At the r2SCAN with semicore states level, an O atom (bonded to 3 Ga at 1.86 to 1.92 Å) (the higher in coupling of 2 such) in amorphous Ga2O3 (defect-free, quenched sample 6) (remark: such values missed their lab check; a learned potential made the glass) shows a ¹⁷O C_Q of 6.00 MHz.
At the LAK on r2SCAN geometries level, the O atom (of those within 4 Å) whose 1s level changes most at an O vacancy (charge 0) in amorphous phase of In-Ga-Zn-O with 3:1:1 cation stoichiometry (remark: such values missed their lab check; a learned potential made the glass; some sites may ionize in a larger cell; some sites aren't minima in HSE06; some sites include a lasting rearrangement of the glass) shows a mean absolute ¹⁷O NQCC (C_Q) of 31 oxygen sites of 3.35 MHz, a minimum magnitude of the ¹⁷O quadrupolar coupling constant C_Q over 31 sites of 0.90 MHz, a highest absolute value of C_Q(¹⁷O) across 31 sites of 5.98 MHz, a SD (1σ) of abs(C_Q) for ¹⁷O over 31 sites of 1.39 MHz, a mean abs(C_Q) of ¹⁷O bonded to 2 In and 1 Ga (3 sites) of 4.19 MHz and a site-averaged ¹⁷O quadrupolar coupling magnitude abs(C_Q) over 3 sites bonded to 2 In, 1 Ga and 1 Zn of 3.02 MHz.
According to DFT-r2SCAN, a defect pair of a N interstitial defect and a Ni vacancy defect (N_i–Vac_Ni) in Ni3Si (Pm-3m) (remark: not checked against measurements) has a defect formation energy relative to the lowest-energy N site at the Ni-rich limit where a native defect becomes spontaneous of 0.84 eV, a defect formation energy relative to the lowest-energy N site at the Si-rich limit where a native defect becomes spontaneous of 0.32 eV and a ΔE_f relative to the most stable N site (midpoint chemical potentials) of 0.58 eV.
According to CCSD(T)//ωB97X-D3(BJ), gaseous 1,2,4,5-C6H2F4 (name: 1,2,4,5-tetrafluorobenzene) (remark: the ion is at best metastable) has an adiabatic electron affinity (AEA) of -0.21 eV.
At the DFT-r2SCAN level, Be on the Al site (Be_Al) in α-Al2O3 (net spin 1 μB at charge 0 and 0 μB at charge -1) (remark: this method missed its lab check) shows a trap level E_t − E_v (1-/0) of 0.55 eV and a trap depth E_c − E_t (1-/0) of 6.60 eV.
At the HSE06 at r2SCAN's lattice level, a defect pair of S on the O site and a Zn vacancy defect (S_O–Vac_Zn) in ZnO (charge -2, Cs symmetry, local vibrational mode: the 3rd highest of 4 found about its light atoms, mainly a stretch of Zn-S, in a phonon gap) (remark: its lab check passed, but had no case like this) shows an ω_harm of 326 cm-1.
At the DFT-PBEsol level, the band of the Hf-N stretch of N bonded to two C and Hf (mixed with the rock of CH3 bonded to C; the highest in wavenumber of 3 such; one mode per cell) at the reacting site after the step O-H* + Hf(NEtMe)4 → O-Hf(NEtMe)3* + HNEtMe on Ge(100)-(2×1), with one OH and one H on each dimer, and every OH on the same side of the row (1.3 nm² cell) (remark: the product may have lower forms) shows an avg. bond length (stretching bonds) of 2.016 Å.
At the DFT-r2SCAN level, a single F-for-O substitution in an amorphous oxide with cation composition In:Ga:Zn = 5:1:3 (mean over sites) (remark: a learned potential made the glass; not checked against measurements; the sites that gave a value needn't be typical; some of the neutral vacancies are shallow in r2SCAN, and may ionise in a larger cell) shows a Fermi level, counted upwards from the conduction band minimum, at which the ion takes two electrons and parts into a neutral O vacancy and a distant ion (charge +1) of 1.06 eV.
According to DFT-r2SCAN, Zn-for-Si substitution near the interface of a-SiO2 capping a-InGaZnO4 (model 2) (1.6 Å into the amorphous SiO2 from interface 2, at a site bonded to 4 O, Fermi level at the VBM of amorphous InGaZnO4, against hcp Zn and Si) (remark: one site in one model; includes a wider rearrangement of the stack; not converged with the cell's size; not checked against measurements) has a formation energy for a defect charge of +1 of 7.10 eV, a formation energy for a defect charge of 0 of 7.54 eV and a formation energy for a defect charge of -2 of 8.26 eV.
According to ωB97M-V//ωB97X-D3(BJ), the pre-reaction complex of the gas-phase protolysis In(CH3)2(OH) + H2O → In(CH3)(OH)2 + CH4 (singlet) (remark: not checked against measurements) has a relative enthalpy at 298 K (vs. separated reactants) of -60.0 kJ mol⁻¹.
At the RPBE+D4 level, P impurity at the coincidence-matched Cu(111)/bilayer-graphene heterointerface (one solute atom per 0.66 nm², matched at 12:13 surface cells, rotated by 16.1°, graphene strained by -1.5% and -1.5%) (remark: not checked against measurements; an idealized interface, with no sites tried inside the graphene) shows an E_seg,min (from a bulk Cu substitutional site, negative if bound) of -0.88 eV.
According to r2SCAN+rVV10//rev-vdW-DF2, Si2H6 adsorbed on Ni/Si-terminated NiSi(010) (axes b < a < c) (remark: the same calculation in rev-vdW-DF2 missed its lab check; an adsorbate has partly split) has an adsorption energy, with more negative values meaning stronger binding of -1.78 eV and a ΔE_form (ref. SiH4(g) and H2(g)) of -1.66 eV.
According to r2SCAN molecular dynamics, one impact of a neutral 50 eV Ar atom on fluorinated monoclinic HfO2(-111) at a coverage of 18.3 F nm⁻² (incident along the normal, aimed at a point 0.1 Å from the highest Hf atom, on a line that passes 0.54 Å from F 1.8 Å above the top and 0.10 Å from Hf at the top, slab at 0 K) (remark: not checked against measurements; one trajectory, not a mean) has a number of the slab's original bonds that stay broken between surviving atoms after relaxing of 7 and a count of newly formed bonds among the remaining slab atoms after relaxation of 6.
At the vdW-DF2 level, N(ads) on bare TiC(100), atomic adsorption (coverage 0.82 per nm²) (remark: the same calculation in r2SCAN+rVV10 missed its lab check; a bond of the surface opens) shows an E_ad (negative values indicate attraction to the surface) of -5.62 eV and an adsorption energy E_ads, with ½ E(N2) as the adsorbate reference of -0.50 eV.
According to PBEsol on HSE06 geometries, O on N's site next to O on N's site in wurtzite AlN (P63mc) (charge +1, spin 1/2, about Cs symmetry, nucleus: Al with 3 N at 1.85 to 1.88 Å and 1 O at 1.87 Å, 3.21 Å from the atom with the most spin, mean of 2 alike) (remark: this charge is never the stable one; the isotropic part lacks core polarization) has an a_iso(²⁷Al) of 34.5 MHz and a ²⁷Al anisotropic hyperfine constant b (A∥ = a + 2b) of 1.80 MHz.
According to B3LYP-D4/C-PCM with no outer waters, [Hg(C2H3N3)2(H2O)3]²⁺ in aqueous solution (distorted square pyramidal, singlet, ligand bound by 2 ring N, protonated at ring N ×2; ligand, in any protonation state: 1,2,4-triazole) (remark: a structure keeps a stray imaginary mode) has a shortest bond length from Hg to the ligand's ring N of 2.091 Å, a longest bond length from Hg to the ligand's ring N of 2.102 Å, a shortest Hg–OH2 bond length of 2.596 Å and a maximum Hg–O distance to coordinated water of 2.789 Å.
At the HSE06-D3(BJ)//r2SCAN+rVV10 with a CCSD(T) cluster correction level, the reaction (O)2Sn(NMe2)2* + H2O → (O)2Sn(NMe2)(OH)* + HNMe2 (co-reactant's ligand exchange; following O-H* + Sn(NMe2)4 → O-Sn(NMe2)3* + HNMe2 and then O-H* + O-Sn(NMe2)3* → (O)2Sn(NMe2)2* + HNMe2; the grafted Sn is bonded to two O of the surface) on amorphous SiO2 with 4.1 OH per nm² (1.45 nm² cell) (remark: r2SCAN+rVV10 missed its lab check on barriers; one patch of a glass that a learned potential made) shows a forward barrier from the adsorbed state of 0.58 eV, an E_TS relative to the separated reactants of -0.10 eV, a ΔE‡_rev (adsorbed products → TS) of 1.39 eV and an overall barrier height including desorption, max(E_j − E_i) over all states i and later states j of 1.53 eV.
According to HISS, In vacancy close to the In0.5Ga0.5As(110)/Al2O3 interface (7.0 Å into the In0.5Ga0.5As from interface 2, the lower (110) face of In0.5Ga0.5As against Al2O3, at a site bonded to 4 As) (remark: one site in one model; a metastable level in HSE06; the same calculation in HSE06 missed its lab check) has a trap energy E_T − E_V for the 0/-1 transition, with respect to the In0.5Ga0.5As valence band of 0.46 eV and a trap energy E_T − E_V for the -1/-2 transition, with respect to the In0.5Ga0.5As valence band of 0.66 eV.
At the rev-vdW-DF2 level, the band of the antisymmetric deformation of SiH3 bonded to O (the lower in wavenumber of 2 such; one mode per cell) at the reacting site after the step O-H* + SiH3(NiPr2) → O-SiH3* + HNiPr2 on amorphous InGaZnO4 with 6.9 OH/nm² (1.2 nm² cell) (remark: such values missed their lab check in r2SCAN+rVV10; one small patch, and a learned potential made the glass; the product may have lower forms) shows a harmonic vibrational wavenumber ν̃ of 908 cm-1.
At the HSE06 on r2SCAN geometries level, Ag on an interstitial site at the 90° Lomer dislocation in Si (Fd-3m) (Burgers vector 1/2⟨110⟩, line along ⟨110⟩, glide plane (001), core structure: 5/7 ring, one defect per 15.4 Å of line) (remark: not checked against measurements; the crystal between the cell's cores is strongly sheared) shows a most stable charge state at the dislocation core with the Fermi level at mid-gap of 1 e, a most stable charge state in the bulk with the Fermi level at mid-gap of 1 e and a charge transition level ε(+1/0) at the dislocation core, relative to the bulk VBM of 0.79 eV.
According to DFT-PBEsol, O solute at the Σ5(210)[001] STGB in fcc Al (one solute atom per 0.89 nm²) (remark: only its sign in r2SCAN was checked against measurements) has a Rice-Wang embrittlement energy per solute atom, signed negative for embrittlers and positive for cohesion enhancers, solute at its lowest-energy site on either fracture surface of -0.32 eV.
According to RPBE on r2SCAN geometries, K diffusion by exchange with a vacancy in TaN (P-6m2) (on Ta's site, paired with a vacancy of Ta) (remark: not checked against measurements; a structure wasn't relaxed in its final electronic state) has an impurity–vacancy binding energy (positive if attractive) of 1.04 eV.
At the PBEsol ΔSCF on r2SCAN+rVV10 geometries level, a C atom (in C2H5Zn; bonded to 3 H and C) of the adsorbed product of the step ZnEt2 → ZnEt* + Et* on Pt(111) (clean surface) (coverage 0.94 per nm²) (remark: its lab check passed, but had no case like this; the program warned about the relaxation's electronic state; the product may have lower forms) shows a C 1s core-level binding energy relative to E_F (calibrated against one experimental peak) of 283.67 eV.
At the rev-vdW-DF2 level, CoCp2 adsorbed on bare TiN(111), ending in Ti (coverage 1.08 per nm², intact) (remark: partly dissociated, with a bond stretched by over 18%) shows a d_min(Co_ads-Ti_surf) of 2.29 Å.
At the LAK on r2SCAN geometries level, an O atom (neighbours Ga at 1.82 Å (which has 3 O), Ga at 1.89 Å (4 O), Zn at 2.00 Å (3 O); 2.74 Å from the defect) with the most spin in its sphere at an O vacancy with one H 4.2 Å away (charge 0; as H on metal; the missing O was bonded to 2 In and 1 Ga; the metals nearest to the vacant site are Ga at 1.9 Å, Zn at 1.9 Å, Zn at 2.3 Å, In at 3.1 Å and Ga at 3.8 Å) in amorphous phase of In-Ga-Zn-O with 1:3:2 cation stoichiometry (remark: a learned potential made the glass; this form is never the stable one in HSE06) shows a s contribution to the local spin moment in the PAW sphere of 0.008 electrons and an α minus β p-electron population in the atom's PAW sphere of 0.103 electrons.
According to LC-ωPBE-D3(BJ)/SMD//B3LYP-D4, H3PO4-mediated Ge–O cleavage of Ge(OH)3-OSiH3 in water (cluster model for the oxide of SiGe) (6 further explicit waters, etchant at 1 mol/L, associative path) (remark: this method missed its lab check) has a ΔG‡(25 °C, largest rise from reactants or any earlier minimum) of 52.8 kJ mol⁻¹ and a log10 of the reaction rate per bond in 1/s from the Eyring equation at 25 °C with 1 M etchant of 3.5.
At the RPBE//r2SCAN+rVV10 level, the reaction HF(g) → HF(surface, split or whole) on 1.6 HF nm⁻² adsorbed on fluorinated anatase TiO2(001) bearing 4.7 terminal F nm⁻² (1.28 nm² cell) (remark: not checked against measurements; a rebuilt layer, which a real surface needn't reach) shows a mean reaction energy between zero coverage and this coverage of -0.61 eV and an avg. reaction energy, initial coverage 0.8 nm⁻², final coverage as stated of -0.92 eV.
At the LAK on r2SCAN geometries level, a Ga atom (bonded to 4 O at 1.81 to 1.87 Å) (the 3rd highest in coupling of 4 such) in amorphous Ga-Zn-O with Ga:Zn = 2:1 (defect-free, quenched sample 6) (remark: such values missed their lab check; a learned potential made the glass) shows a ⁷¹Ga C_Q of -13.6 MHz.
At the r2SCAN+rVV10//rev-vdW-DF2 level, the conversion of adsorbed Rh(acac)(CO)2 into Rh(CH3C(O)CHC(CH2)O)(CO)2* and H* on Rh(111) pre-covered with 11.4 Al atoms nm⁻² (1.57 nm² cell, acac: acetylacetonate) (remark: the same calculation in rev-vdW-DF2 missed its lab check on clean surfaces' barriers; the layer has a lower arrangement that the search missed; the surface itself rearranges; the search may have missed a lower arrangement of the layer; the slab's lower magnetic state isn't used; it binds differently on the clean surface; further bonds break past the saddle) shows a change in apparent activation energy relative to the clean surface, both measured from the gas phase of 0.32 eV.
According to PBEsol on r2SCAN geometries, Ir on N's site in VN (P-6m2) (rich limits set by the pure elements or spontaneous vacancies, ignoring other compounds) (remark: not checked against measurements; may not be converged with the cell's size) has a dissolution energy of Ir from bulk Ir (V-rich) of 7.57 eV and a dissolution energy of Ir from bulk Ir (N-rich) of 10.32 eV.
At the DFT-r2SCAN level, a Ga atom (neighbours O at 1.87, 1.87, 1.88 and 1.91 Å; nearest metal Ga at 3.06 Å; 4.56 Å from the defect) at an O vacancy holding one H (charge 0; as H on metal; the missing O was bonded to 2 Ga and 1 Zn; nearest metals Ga at 1.8 Å, Zn at 2.0 Å, Ga at 2.2 Å, Ga at 2.6 Å and Ga at 2.8 Å) in amorphous Ga-Zn-O with Ga:Zn = 5:1 (remark: a learned potential made the glass; it may ionize in a larger cell; this form is never the stable one in HSE06) shows a s contribution to the local spin moment in the PAW sphere of 0.012 electrons, an α minus β p-electron population in the atom's PAW sphere of 0.007 electrons and a d-orbital spin population in the atom's PAW sphere of 0.002 electrons.
According to rev-vdW-DF2//r2SCAN+rVV10, the reaction La(OCH3)* + 2 Cl* → La vacancy + LaCl2(OCH3)(g) at a top La atom (originally bonded to 8 Cl) on LaCl3(10-10) (1.96 nm² cell) (remark: not checked against measurements) has an E_des(etch product) of 4.40 eV.